loss of one Cl atom from adsorbed SiBrCl to the surface, forming SiBr* and Cl*, on Si-terminated TiSi2 (C54) (111) | harmonic transition-state theory on RPBE//rev-vdW-DF2 (remark: the saddle has no imaginary mode on a rigid slab; the surface itself rearranges) | log10 of the forward rate constant in s⁻¹ (200 °C): 4.4 | log10 of the forward rate constant in s⁻¹ (300 °C): 5.8 | log10 of the forward rate constant in s⁻¹ (400 °C): 6.7 | log10 of the backward rate constant in s⁻¹ (300 °C, per site at unit coverages): 7.5
surface reaction CO(ads) → C(ads) + O(ads) on Rh(111) with CO preadsorbed at a coverage of 9.9 nm⁻², 1.01 nm² cell | harmonic transition-state theory on RPBE//rev-vdW-DF2 | log10 of the forward rate constant in s⁻¹ (200 °C): -26.5 | log10 of the forward rate constant in s⁻¹ (300 °C): -19.7 | log10 of the forward rate constant in s⁻¹ (400 °C): -14.9 | log10 of the backward rate constant in s⁻¹ (300 °C, per site at unit coverages): -2.8 | log10 of the reaction probability per collision from the gas (300 °C, if the layer doesn't block it): -30.3
decomposition of surface-bound CH2C(C)CH2 to surface-bound CH2CC and CH2 on aluminum-terminated RuAl(100) | harmonic transition-state theory on rev-vdW-DF2 (remark: this method missed its lab check on barriers) | log10 of the forward rate constant in s⁻¹ (200 °C): -9.4 | log10 of the forward rate constant in s⁻¹ (300 °C): -5.3 | log10 of the forward rate constant in s⁻¹ (400 °C): -2.5 | log10 of the backward rate constant in s⁻¹ (300 °C, per site at unit coverages): 3.4
*CH3C(CH)C(CH2)CH3 + *O → *CH3C(CH)C(CH)CH3 + *OH on Ru(10-11) | harmonic transition-state theory on r²SCAN+rVV10//rev-vdW-DF2 (remark: the same calculation in rev-vdW-DF2 missed its lab check on barriers) | log10 of the forward rate constant in s⁻¹ (200 °C, per site at unit coverages): 0.3 | log10 of the forward rate constant in s⁻¹ (300 °C, per site at unit coverages): 2.6 | log10 of the forward rate constant in s⁻¹ (400 °C, per site at unit coverages): 4.2 | log10 of the backward rate constant in s⁻¹ (300 °C, per site at unit coverages): 1.8
CH3CNCH2(a) → CH2CNCH2(a) + H(a) on the Al-terminated (001) face of θ-CuAl2 | harmonic transition-state theory on rev-vdW-DF2 (remark: this method missed its lab check on barriers) | log10 of the forward rate constant in s⁻¹ (200 °C): 2.2 | log10 of the forward rate constant in s⁻¹ (300 °C): 4.0 | log10 of the forward rate constant in s⁻¹ (400 °C): 5.3
TaI3* → TaI2* + I* on the Si-terminated TaSi2(10-12) surface | harmonic transition-state theory on RPBE//rev-vdW-DF2 (remark: the surface itself rearranges) | log10 of the forward rate constant in s⁻¹ (200 °C): 9.3 | log10 of the forward rate constant in s⁻¹ (300 °C): 9.9 | log10 of the forward rate constant in s⁻¹ (400 °C): 10.4 | log10 of the backward rate constant in s⁻¹ (300 °C, per site at unit coverages): 13.1
bond scission in CH3C(CH2)CH3* yielding CH3C(CH)CH3* + H* on hexagonal MoSi2(10-11) terminated by Si atoms | harmonic transition-state theory on r²SCAN+rVV10//rev-vdW-DF2 (remark: the same calculation in rev-vdW-DF2 missed its lab check on barriers) | log10 of the forward rate constant in s⁻¹ (200 °C): 5.9 | log10 of the forward rate constant in s⁻¹ (300 °C): 7.1 | log10 of the forward rate constant in s⁻¹ (400 °C): 7.9 | log10 of the backward rate constant in s⁻¹ (300 °C, per site at unit coverages): 7.2 | log10 of the reaction probability per collision from the gas (300 °C): 0.0
reaction Ti(N(CH3)2)3(NH2)(Cp)* → Ti(N(CH3)2)2(NH2)(Cp)* + N(CH3)2* on N/Ti-terminated TiN(100) | harmonic transition-state theory on rev-vdW-DF2 (remark: this method missed its lab check on barriers) | log10 of the forward rate constant in s⁻¹ (200 °C): 10.1 | log10 of the forward rate constant in s⁻¹ (300 °C): 11.1 | log10 of the forward rate constant in s⁻¹ (400 °C): 11.7 | log10 of the backward rate constant in s⁻¹ (300 °C, per site at unit coverages): -1.9
reaction IrCp(CO)2* + H* → Ir(CO)2* + CpH* on Ir(111) | harmonic transition-state theory on rev-vdW-DF2 (remark: this method missed its lab check on barriers; the saddle is only one stage's, and another may be higher; a lower path, on which other bonds change too, may exist; DFT didn't follow the whole path) | log10 of the forward rate constant in s⁻¹ (200 °C, per site at unit coverages): 1.0 | log10 of the forward rate constant in s⁻¹ (300 °C, per site at unit coverages): 3.2 | log10 of the forward rate constant in s⁻¹ (400 °C, per site at unit coverages): 4.8 | log10 of the backward rate constant in s⁻¹ (300 °C, per site at unit coverages): 5.0
dissociation of adsorbed cyclo[C(CH2CH3)(SiI3)CHCHCHCH] into adsorbed EtCp and SiI3 on the Ni/Si-terminated (111) surface of NiSi | harmonic transition-state theory on rev-vdW-DF2 (remark: this method missed its lab check on barriers; the saddle is mainly another motion than the bond's breaking; further bonds break past the saddle) | log10 of the forward rate constant in s⁻¹ (200 °C): 5.6 | log10 of the forward rate constant in s⁻¹ (300 °C): 7.1 | log10 of the forward rate constant in s⁻¹ (400 °C): 8.1 | log10 of the backward rate constant in s⁻¹ (300 °C, per site at unit coverages): -9.0 | log10 of the reaction probability per collision from the gas (300 °C): 0.0
the reaction C2* → 2 C* on Mo(110) precovered with 10.7 O per nm², 1.12 nm² cell | harmonic transition-state theory on optB88-vdW//rev-vdW-DF2 (remark: the same calculation in rev-vdW-DF2 missed its lab check on clean surfaces' barriers; the layer rearranges into a higher form than its reference, and a lower one may exist; the layer has a lower arrangement that the search missed) | log10 of the forward rate constant in s⁻¹ (200 °C): 4.9 | log10 of the forward rate constant in s⁻¹ (300 °C): 6.4 | log10 of the forward rate constant in s⁻¹ (400 °C): 7.4
the reaction C2H6* → C2H5* + H* on Si-terminated ZrSi2(021) (axes c < a < b) | harmonic transition-state theory on r²SCAN+rVV10//rev-vdW-DF2 (remark: the same calculation in rev-vdW-DF2 missed its lab check on barriers; the barrier may be too low, as DFT didn't follow the whole path) | log10 of the forward rate constant in s⁻¹ (200 °C): -1.1 | log10 of the forward rate constant in s⁻¹ (300 °C): 1.0 | log10 of the forward rate constant in s⁻¹ (400 °C): 2.4 | log10 of the backward rate constant in s⁻¹ (300 °C, per site at unit coverages): -6.0 | log10 of the reaction probability per collision from the gas (300 °C): -11.2